1. unsupported 6-cation-layer HfO2 (001) slab cleaved from the monoclinic P21/c phase, surface oxygen replaced by chlorine (2 Cl per O), 1 O exchanged per side per 26 Å²: one-shot HSE06 on r²SCAN+rVV10 orbitals and geometries (remark: this method missed its lab check; the k-mesh can miss a band edge) ionisation energy from the bulk band edge (mean of both faces) 9.13 eV
2. gas-phase TiBr4 + SiH3 abstraction product complex before separation into TiBr3 and SiH3Br, in the doublet electronic state: ωB97X-D3(BJ) Ti–Br separation for the bond that undergoes scission in the reaction 2.59 Å, Ti-Br Mayer bond order (bond broken by the reaction) 0.49, Si–Br separation for the bond created by the reaction 2.28 Å, Si-Br Mayer bond order (bond formed by the reaction) 0.91
3. diamond cubic Si (space group Fd-3m), Ge on Si's site next to Sn on Si's site, charge 0, atom: Sn with 3 Si at 2.53 Å and 1 Ge at 2.57 Å, part of the defect: HSE06 ΔSCF on r²SCAN geometries (remark: such values missed their lab check, which had only other elements; one k-point can split like atoms by about 0.3 eV) Sn 3d XPS chemical shift vs. Sn on the Si site (q = 0) 0.00 eV
4. Ge interstitial in hydrogenated amorphous silicon nitride (a-SiN:H, 20 at.% H), E_F = E_CBM − E_g/2: DD-PBE0 on r²SCAN geometries (remark: not checked against measurements; the glass is a bond-switching model; no lower charge was tried; the guest binds to a flaw of the glass in some cells) stable charge state q 0.00 e
5. aqueous equilibrium [TaO(OH)4(H2O)]⁻ + C6H8O7 ⇌ [Ta(C6H5O7)(OH)3]⁻ + 3 H2O, ligand, in any protonation state: citrate: ωB97M-V/SMD//B3LYP-D4 with 12 explicit outer waters (remark: not checked against measurements, and ωB97M-V/SMD's mean absolute error on binding constants is 1.8 log units) log K at 25 °C 14.7, standard reaction Gibbs energy at 25 °C -83.8 kJ mol⁻¹
6. single Ti atom on suspended h-BN monolayer with a tetravacancy centred on one N whose 6 edge atoms are substituted by O, at the transition state for crossing the sheet: r²SCAN+rVV10 atom–sheet distance, measured from the sheet's mid-plane 0.02 Å, net Bader charge of Ti 0.78 e, Hirshfeld-partitioned spin magnetization on Ti 2.41 μ_B, total magnetic moment 2 μ_B, minimum Ti–O distance 2.35 Å, minimum Ti–B distance 2.74 Å
7. amorphous Si3N4 with 4.3 NH2 and 4.3 NH per nm², band of the rock of NH2 bonded to Si (the lower in wavenumber of 2 such; 4 modes per cell), 1.2 nm² cell: r²SCAN+rVV10 (remark: one small patch, and a learned potential made the glass) share of the assigned vibration in the band 75 %
8. substitutional S on Al sites at the RuAl(110)/3C-SiC(111) interface (Si-terminated SiC), most stable solute position, Γ = 1/1.64 atoms/nm², 13:20 interface supercell, twisted by 16.1°, SiC lattice strained 0.8% and -1.3%: r2SCAN (remark: an idealized interface, with no sites tried inside the SiC; the host has moments that may be an artifact) distance from the S solute to the nearest Si atom 2.29 Å, distance from the S solute to the nearest Ru atom 2.41 Å, distance from the S solute to the nearest Al atom 2.93 Å, Bader charge of the S solute -0.96 e, Hirshfeld magnetic moment of the S solute 0.00 μ_B, Voronoi atomic volume of segregated S 13.7 Å^3
9. borophosphosilicate glass with three B and two P to 14 Si (modelled as Si28B6P4O75), one NH3 molecule, at one cell's bottleneck, in a ring of 8 Si, 3 B, 1 P and 12 O atoms, centred 2.08 Å from the nearest atom of the undisturbed glass, closest contact H to O 1.91 Å: r²SCAN on r²SCAN+rVV10 geometries (remark: not checked against measurements; the glass is a bond-switching model; a lower path may be missing; a structure isn't fully relaxed) E_TS − E_min for diffusion (TS: highest point of the easiest path through the glass, min: lowest-energy site) 1.55 eV
10. SiH(CH3)3 adsorbed on the Ir(111) surface precovered with 11.6 × 10^14 F atoms/cm², in-plane cell area 1.03 nm²: optB88-vdW//rev-vdW-DF2 (remark: the same calculation in rev-vdW-DF2 missed its lab check on clean surfaces; an adsorbed state may be short-lived) adsorbate binding energy (negative = attractive) -2.42 eV
11. S substituting for Cu at the coincidence interface of Al-terminated θ-CuAl2(001) with two sheets of graphene, 1 solute atom/1.08 nm², supercell matching 3:20 surface cells, rotation θ = 15°, ε(graphene) = 3.5%, -0.4%: rev-vdW-DF2 (remark: not checked against measurements; an idealized interface, with no sites tried inside the graphene; the solute relaxes over 1 Å off that site) minimum segregation energy over all sites, relative to a substitutional site in bulk CuAl2 (negative if bound) -1.52 eV
12. Zr(MeCp) adsorbed on Si-terminated ZrSi2(021) (axes c < a < b): rev-vdW-DF2 (remark: this method missed its lab check) energy of formation from Zr(s), CH4(g) and H2(g) 3.15 eV